Computed values

Task: estimate the r²SCAN+rVV10 result for the reaction Hacac → acac* + H* (by O-H scission, opening one of the surface's Si-O bonds; Hacac = acetylacetone (enol)) on methylated a-SiO₂ representing SiOCH, with surface densities of 2.8 nm⁻² for Si-CH₃ and 1.4 nm⁻² for OH (slab cell with a surface area of 1.45 nm²) (remark: one patch of a glass that a learned potential made; the slab may have a lower form).
Answer: QTAIM charge of the reacting Si atom at the transition state 3.35 e and QTAIM charge of the reacting H atom at the transition state 0.68 e

Task: estimate the r²SCAN+rVV10 result for the reaction N-H* + N-SiH2(NEt2)* → (N)2SiH2* + HNEt2 (later ligand exchange; following N-H* + SiH2(NEt2)2 → N-SiH2(NEt2)* + HNEt2; the grafted Si is bonded to one NH of the surface) on β-Si₃N₄(0001) surface with 6.0 NH₂/nm² and 6.0 NH/nm² (lateral cell area of 1.50 nm²).
Answer: q_B(reacting Si, TS) 3.06 e